Calculated properties

Formula; Space group; Case; Method; Remark; Result
Zn5AuPd4; No. 123; neutral V_Zn (site 2 of 3), 40-atom cell; r2SCAN+rVV10; -; average DOS within approximately ±0.4 eV of the Fermi level 0.247 states/eV per atom
AgCa2Si3; No. 69; -; LAK; -; average DOS within approximately ±0.4 eV of the Fermi level 0.162 states/eV per atom
Mo3Ta; No. 123; neutral Ta_Mo (site 2 of 4), 32-atom cell; r²SCAN; -; average DOS within approximately ±0.4 eV of the Fermi level 0.478 states/eV per atom
Al3Zn4MgCa2; No. 21; Ni_Al (5-fold site), 1 in 9; r²SCAN; -; average DOS within approximately ±0.4 eV of the Fermi level 0.460 states/eV per atom
NiTaP; No. 62; neutral B_i, 24-atom cell; SOGGA; -; average DOS within approximately ±0.4 eV of the Fermi level 0.381 states/eV per atom
Ba2Au3Ge; Pmm2; Pd substituting for Au (next to 3 Au), 16.7% Pd; WC; -; average DOS within approximately ±0.4 eV of the Fermi level 0.522 states/eV per atom
Nb4TaCN4; No. 107; -; HSE; doubtful: the average over energy may be far from the value at the Fermi level itself, and can even change the other way; average DOS within approximately ±0.4 eV of the Fermi level 0.305 states/eV per atom
WCr2; Fd-3m; Ni substituting for Cr, 1 in 16; HSE; -; average DOS within approximately ±0.4 eV of the Fermi level 0.738 states/eV per atom
Ni3O8; No. 148; S_O (4-fold site), 1 in 24; r²SCAN; not the ground state; "average DOS within approximately ±0.4 eV of the Fermi level 0.281 states/eV per atom; spin polarization P close to the Fermi level 88.02 %; total spin magnetic moment of the cell 12 μB; largest on-site spin moment 1.396 μB"
Bi2ScBa3O9; No. 164; neutral V_Ba (site 2 of 2), 30-atom cell; optB88-vdW; -; average DOS within approximately ±0.4 eV of the Fermi level 0.164 states/eV per atom
HfZrC; P3m1; neutral Hf vacancy, 27-atom cell; HSE; -; average DOS within approximately ±0.4 eV of the Fermi level 0.500 states/eV per atom
Hf2Zr2CN3; R-3m; neutral N-on-C antisite, 32-atom cell; r²SCAN; -; average DOS within approximately ±0.4 eV of the Fermi level 0.284 states/eV per atom
RhSi2; No. 12; Au_Rh (site 2 of 2), 1 in 12; GGA-PBEsol; -; average DOS within approximately ±0.4 eV of the Fermi level 0.237 states/eV per atom
LaZn2GaGe; P4/nmm; neutral Ge-on-Ga antisite, 40-atom cell; BLYP; -; average DOS within approximately ±0.4 eV of the Fermi level 0.282 states/eV per atom
Ta2W3Mo3; Pmm2; Nb substituting for Mo (next to 4 Mo, 2 Ta and 2 W), 1 in 12; HSE; -; average DOS within approximately ±0.4 eV of the Fermi level 0.384 states/eV per atom
Ta2SnTe6; C2/m; -; r2SCAN+rVV10; -; "average DOS within approximately ±0.4 eV of the Fermi level 0.453 states/eV per atom; Voigt–Reuss–Hill shear modulus 19.08 GPa; E_Hill 47.38 GPa; isotropic Poisson ratio (VRH) 0.241"